Calculated properties

Calculations on an ordered monolayer of the alcohol C18H38O (R-OH → RO* + H*, R = octadecyl, H* on a surface anion) on HfO2(-111) (monoclinic, clean surface) (2.29 molecules per nm², 1 per cell) with r2SCAN+rVV10 on rev-vdW-DF2 geometries (remark: this kind of calculation missed its lab check; such changes were mostly too negative) yield a change in work function on coating (the step in the vacuum level, with no band bending) of -0.59 eV.
With rev-vdW-DF2, we obtain for an ordered monolayer of the thiol C12H26S (R-SH → RS* + ½ H2, R = dodecyl) on bare W(110) (4.04 molecules per nm², 2 per cell) (remark: this kind of calculation missed its lab check; such changes were mostly too negative) a change in work function on coating of -2.07 eV.
Calculations on an ordered monolayer of the carboxylic acid C9H18O2 (R-COOH → RCOO* + ½ H2, R = octyl) on bare TiN(100) (3.74 molecules per nm², 1 per cell) with BEEF-vdW on rev-vdW-DF2 geometries (remark: this kind of calculation missed its lab check; such changes were mostly too negative) yield a change in work function on coating of 0.28 eV.
Calculations on an ordered monolayer of C6H6O (R-OH → RO* + H*, R = phenyl, H* on a surface anion) on bare Cu2O(111) (3.23 molecules per nm², 1 per cell) with BEEF-vdW on rev-vdW-DF2 geometries (remark: this kind of calculation missed its lab check; such changes were mostly too negative; a non-stoichiometric surface may be more stable; includes a rearrangement of the surface) yield a change in work function on coating (the step in the vacuum level, with no band bending) of -0.06 eV.
Calculations on an ordered monolayer of the alkyne C6H10 (R-C≡CH → RCC* + ½ H2, R = butyl) on bare Mo(110) (4.09 molecules per nm², 2 per cell) with optB88-vdW on rev-vdW-DF2 geometries (remark: this kind of calculation missed its lab check; such changes were mostly too negative; noisy by about 0.05 eV) yield a change in work function on coating of -0.84 eV.
With BEEF-vdW on rev-vdW-DF2 geometries, we obtain for an ordered monolayer of the amine C4H11N (R-NH2 → RNH2*, R = butyl) on bare anatase TiO2(101) slab (3.45 molecules per nm², 2 per cell) (remark: this kind of calculation missed its lab check; such changes were mostly too negative) a change in work function on coating (the step in the vacuum level, with no band bending) of -2.16 eV.
With BEEF-vdW on rev-vdW-DF2 geometries, we obtain for an ordered monolayer of the thiol C12H10S (R-SH → RS* + ½ H2, R = biphenyl-4-yl) on (111) face of bare gold (4.58 molecules per nm², 2 per cell) (remark: this kind of calculation missed its lab check; without the metal adatoms that real thiolates bind; such changes were mostly too negative; without the herringbone reconstruction) a change in work function on coating of -1.19 eV.
With BEEF-vdW on rev-vdW-DF2 geometries, we obtain for an ordered monolayer of the thiol C12H10S (R-SH → RS* + ½ H2, R = biphenyl-4-yl) on (111) face of bare platinum (5 molecules per nm², 2 per cell) (remark: this kind of calculation missed its lab check; such changes were mostly too negative) a change in work function on coating of -2.43 eV.
With optB88-vdW on rev-vdW-DF2 geometries, we obtain for an ordered monolayer of the carboxylic acid C9H18O2 (R-COOH → RCOO* + ½ H2, R = octyl) on bare Ag(111) (4.63 molecules per nm², 1 per cell) (remark: this kind of calculation missed its lab check; such changes were mostly too negative; noisy by about 0.05 eV) a change in work function on coating of -0.48 eV.
With BEEF-vdW on rev-vdW-DF2 geometries, we obtain for an ordered monolayer of the phosphonic acid C12H27O3P (R-PO(OH)2 → RPO3H* + H*, R = dodecyl, H* on a surface anion) on adsorbate-free α-Al2O3(0001) (3.41 molecules per nm², 2 per cell) (remark: this kind of calculation missed its lab check; such changes were mostly too negative; protons moved, so the layer isn't quite the equation's product; includes a rearrangement of the surface) a change in work function on coating (the step in the vacuum level, with no band bending) of -0.54 eV.
With BEEF-vdW on rev-vdW-DF2 geometries, we obtain for an ordered monolayer of the thiol C11H24OS (R-SH → RS* + ½ H2, R = 11-hydroxyundecyl) on (0001) face of bare cobalt (4.76 molecules per nm², 1 per cell) (remark: this kind of calculation missed its lab check; such changes were mostly too negative) a change in work function on coating of -2.37 eV.
With rev-vdW-DF2, we obtain for an ordered monolayer of the phosphonic acid C12H27O3P (R-PO(OH)2 → RPO3* + H2, R = dodecyl) on bare Ru(0001) (4.54 molecules per nm², 2 per cell) (remark: this kind of calculation missed its lab check; such changes were mostly too negative) a change in work function on coating of -1.24 eV.